monoclinic KCdPu<sub>2</sub>Br<sub>8</sub> (#10) | HSE06 | calculated E<sub>g</sub> (direct): 0.10 eV
C10H10B2N4 (P21/m) | r²SCAN+rVV10 shifted to the HSE06 gap | n(589 nm) nearly ⊥ bc: 1.65 | principal index of refraction at λ = 589 nm with vibration direction 7° from c: 1.77 | refractive index for 589 nm light polarised parallel to the b-axis: 2.05
Ag2Ga2Sn (C2/m) | r2SCAN | plasma frequency ω<sub>p</sub>: 7.32 eV | root-mean-square Fermi velocity: 11.7 ×10⁵ m/s | ρλ: 11.2 ×10⁻¹⁶ Ω m² | plasma frequency along the direction where it is lowest: 6.26 eV | ω<sub>p</sub>,max: 8.03 eV | best-axis ρλ: 9.66 ×10⁻¹⁶ Ω m²
triclinic CsAlAs<sub>2</sub>O<sub>7</sub> (#2) | r²SCAN with spin–orbit coupling | spin splitting of the valence band: 0.00 meV | spin-splitting coefficient α<sub>VB</sub>: 0.00 eV Å | magnitude of the conduction-band spin splitting: 0.00 meV | linear spin-splitting coefficient of the conduction band: 0.00 eV Å
monoclinic In<sub>2</sub>VCl<sub>2</sub>F<sub>2</sub> (#12) | r²SCAN+U+rVV10 shifted to the HSE06 gap | principal index of refraction at λ = 589 nm with vibration direction 22° from c: 2.16 | RI at 589 nm (vibration direction 12° from a): 2.30 | refractive index for 589 nm light polarised parallel to the b-axis: 2.70
orthorhombic Mg<sub>2</sub>ZnGa<sub>2</sub> (#38) | r2SCAN | free-carrier plasma energy without interband screening: 8.47 eV | lowest of the three principal unscreened plasma energies: 7.54 eV | ħω of the lowest plasmon: 12.99 eV | −ε<sub>1</sub>/ε<sub>2</sub> at 633 nm: 0.71 | total solar absorptance of an opaque surface: 19 % | light transmittance τ<sub>v</sub> of a 10 nm layer: 12 %
monoclinic LaPtAuSn<sub>2</sub> (#11) | r2SCAN | Fermi-level density of states: 0.34 per eV per atom
tetragonal Li<sub>2</sub>Sn<sub>5</sub> (#127) | r2SCAN | plasma frequency ω<sub>p</sub>: 7.55 eV | root-mean-square Fermi velocity: 11.7 ×10⁵ m/s | ρλ: 10.7 ×10⁻¹⁶ Ω m² | plasma frequency along the direction where it is lowest: 7.46 eV | ω<sub>p</sub>,max: 7.74 eV | best-axis ρλ: 10.1 ×10⁻¹⁶ Ω m²
rhombohedral Ca<sub>3</sub>Ni<sub>7</sub>Zn<sub>2</sub> (#166) | r2SCAN | free-carrier plasma energy without interband screening: 2.61 eV | lowest of the three principal unscreened plasma energies: 2.40 eV | ħω of the lowest plasmon: 11.56 eV | −ε<sub>1</sub>/ε<sub>2</sub> at 633 nm: 0.42 | total solar absorptance of an opaque surface: 38 % | light transmittance τ<sub>v</sub> of a 10 nm layer: 30 %
monoclinic CoGe<sub>2</sub> (#12) | r2SCAN | volume: 14.3 Å³ per atom
tetragonal CsAcTa<sub>2</sub>O<sub>7</sub> (#123) | r2SCAN | electron effective mass: 0.57 mₑ
hexagonal SiO<sub>2</sub> (#179) | r2SCAN | E<sub>hull</sub>: 20 meV atom⁻¹ | cohesion energy: 6.45 eV/atom | ρ<sub>calc</sub>: 1.85 g/cc [measured: SiO2 (hexagonal): density 2650 kg/m³ (298 K); SiO2 (phase not stated): cohesive energy 1861.3 kJ/mol (atomization enthalpy from thermochemical formation enthalpies)]